{"formula": "SiC", "sg": "P63mc", "case": "interstitial Na at the Si core of the basal 90° Shockley partial, 4H polytype, Burgers vector 1/3⟨1-100⟩, line along ⟨11-20⟩, glide plane (0001), core structure: glide set, with the single-period reconstruction, one defect per 12.3 Å of line", "xc": "r2SCAN", "remark": "this method missed its lab check in Si; the clean core has a lower form, which was corrected for", "binding energy to the dislocation (positive if they attract, charge +1) [eV]": 1.93}
{"formula": "Si", "sg": "Fd-3m, #227", "case": "manganese interstitial at the Lomer edge dislocation, Burgers vector 1/2⟨110⟩, line along ⟨110⟩, glide plane (001), core structure: 5/7 ring, one defect per 15.4 Å of line", "xc": "dielectric-dependent r2SCAN hybrid on r2SCAN geometries", "remark": "the same calculation in r2SCAN missed its lab check; may be much too strong, as the cell's other dislocations add to the shear; the crystal between the cell's cores is strongly sheared", "binding energy to the dislocation (positive if they attract, Fermi level at mid-gap, charge 0 at the core and +1 in the bulk) [eV]": 0.68}